DFT results

1. orthorhombic Hf2S3Se (Fmm2), 12 GPa: HSE06+D3(BJ) density of states within about 0.2 eV of the Fermi energy 0.316 states/eV per atom
2. hexagonal LaPd3Ni2 (P6/mmm): BLYP density of states within about 0.2 eV of the Fermi energy 0.984 states/eV per atom
3. monoclinic TaSn2S2Se4 (C2/m), applied [010]–[100] shear of +0.75%: rev-vdW-DF2 density of states within about 0.2 eV of the Fermi energy 0.244 states/eV per atom, strain energy Es 0.086 meV per atom, shear stress τ 0.156 GPa
4. monoclinic TiMo4 (C2/m): AM05 density of states within about 0.2 eV of the Fermi energy 0.617 states/eV per atom
5. tetragonal UCu2Ge2 (I4/mmm): HSE06 density of states within about 0.2 eV of the Fermi energy 0.271 states/eV per atom, spin polarization near EF 44.98 %, maximum site-projected spin moment 2.475 Bohr magnetons [expt.: ordered moment = 1.6 μB (ThCr2Si2 type, for U)]
6. trigonal RbIrSbO6 (P312): N12 density of states within about 0.2 eV of the Fermi energy 0.434 states/eV per atom, spin polarization near EF 48.90 %, maximum site-projected spin moment 1.254 Bohr magnetons
7. orthorhombic SrCu2O3 (Cmmm), under uniaxial strain of +3% in the [001] direction, other dimensions fixed: PBEsol density of states within about 0.2 eV of the Fermi energy 0.313 states/eV per atom, strain energy Es 3.196 meV per atom, uniaxial stress (+ tensile, − compressive) 2.929 GPa
8. hexagonal niobium diboride, biaxially strained by +2.4% in the (10-10) plane: HSE06 density of states within about 0.2 eV of the Fermi energy 0.288 states/eV per atom, average electron speed at the Fermi level 9.948 10⁵ m/s, strain energy Es 22.03 meV per atom, mean in-plane normal stress in the tension-positive convention 15.45 GPa
9. tetragonal Sb2S2Te (I4/mmm): WC density of states within about 0.2 eV of the Fermi energy 0.330 states/eV per atom
10. rhombohedral PbSiC3 (R3m): rSCAN density of states within about 0.2 eV of the Fermi energy 0.251 states/eV per atom
11. trigonal PtCu5Al4 (P3m1), (0001)-plane biaxial strain: -3.6%, cell clamped out of plane: PBEsol density of states within about 0.2 eV of the Fermi energy 0.288 states/eV per atom, strain energy Es 40.30 meV per atom, mean in-plane normal stress in the tension-positive convention -14.73 GPa
12. orthorhombic Ir4CuPd3 (Fmm2), using the Ir4CuNi3 cell parameters: r²SCAN density of states within about 0.2 eV of the Fermi energy 0.941 states/eV per atom